First-principles data

## PbLiBr3 in P2_1/m, #11
r2SCAN results
ε(0): 11

## Gd2N in R-3m, #166
MACE-MPA-0 (machine-learned potential) results
average volume per atom: 22 Å³/atom

## nickel carbodiimide (NiCN2) in R-3m, #166, -4.5% isotropic strain within the (0001) plane
HSE06 results
highest Γ-point phonon frequency of the simulation cell: 2288 cm-1
maximum spin magnetic moment on a single atom: 1.626 μB
total energy per atom referenced to zero strain: 28.01 meV/atom
average in-plane normal stress (+ tensile, − compressive): -10.60 GPa

## SnPbIn2Rb2 in P4mm, #99, shear strain of +3.6% between the [001] and [110] directions
PBEsol results
total energy per atom referenced to zero strain: 1.015 meV/atom
shear stress: 0.260 GPa